DFT results

r2SCAN predicts that intermetallic BaCu9Sn4 (0 0 1) in I4/mcm has an E_ads(F) from r2SCAN of -1.219 eV. r2SCAN gives a (11-20) slab of magnesium tantalum nitride (MgTa2N3) in P63/mcm an E_ads(F) from r2SCAN of -2.847 eV. r2SCAN predicts that intermetallic FeCo6Al5 (11-20) in P-3m1 (slab: large) has an E_ads(F) from r2SCAN of -1.123 eV. r2SCAN gives A15 trimolybdenum silicide in Pm-3n an E_ads(F) from r2SCAN of -1.56 eV. r2SCAN gives Ce2Ta3O8Se2 (0 1 0) in Pnnm an E_ads(F) from r2SCAN of -2.41 eV. r2SCAN predicts that the (101) surface of HfMoGe in Pnma (slab: large) has an E_ads(F) from r2SCAN of -2.429 eV. r2SCAN predicts that Zr2InC MAX phase (10-10) in P63/mmc (slab: large) has an E_ads(F) from r2SCAN of -2.328 eV. r2SCAN predicts that intermetallic Fe3Co4 (2 1 7) in I4/mmm (slab: large) has an E_ads(F) from r2SCAN of -1.469 eV. r2SCAN gives Zr2AlN MAX phase (10-10) an E_ads(F) from r2SCAN of -2.589 eV. r2SCAN gives a (0 1 1) slab of nickel platinum silicide (NiPtSi2) in P21/m (slab: large) an E_ads(F) from r2SCAN of -2.061 eV. r2SCAN gives the (100) surface of NaSrTa2O6 in Cmmm (slab: large) an E_ads(F) from r2SCAN of -3.079 eV. r2SCAN gives the (101) surface of HfZr4C4 in C2/m (slab: large) an E_ads(F) from r2SCAN of -2.766 eV. r2SCAN gives Hf8C3N4 in C2/m an E_ads(F) from r2SCAN of -2.408 eV. r2SCAN gives La2Cu15Zn2 in R-3m an E_ads(F) from r2SCAN of -2.035 eV. r2SCAN gives the (112) surface of MnPd3Cu4 in P4/mmm (slab: large) an E_ads(F) from r2SCAN of -0.864 eV. r2SCAN gives intermetallic W2Mo (0 0 1) in Fmmm an E_ads(F) from r2SCAN of -1.44 eV. r2SCAN predicts that α-tantalum hemicarbide (0001) in P-3m1 has an E_ads(F) from r2SCAN of -2.068 eV. r2SCAN gives a (3 1 -2) slab of hafnium zirconium carbide (Hf4ZrC4) in C2/m (slab: large) an E_ads(F) from r2SCAN of -2.35 eV. r2SCAN gives intermetallic Fe3Zn4 (0001) in P63/m an E_ads(F) from r2SCAN of -1.043 eV. r2SCAN predicts that the (110) surface of DyCu4Ag in F-43m (slab: large) has an E_ads(F) from r2SCAN of -2.178 eV. r2SCAN predicts that a (1 1 2) slab of zirconium antimonide (Zr2Sb) in I4/mmm (slab: large) has an E_ads(F) from r2SCAN of -2.914 eV. r2SCAN predicts that intermetallic La2Ni2Cd (0 1 0) in Cmmm (slab: large) has an E_ads(F) from r2SCAN of -2.61 eV. r2SCAN gives a (1 1 3) slab of copper germanide (Cu8Ge3) in C2/m an E_ads(F) from r2SCAN of -0.291 eV. r2SCAN predicts that intermetallic Co2MnAl (1 0 2) in P4/mmm (slab: large) has an E_ads(F) from r2SCAN of -1.463 eV.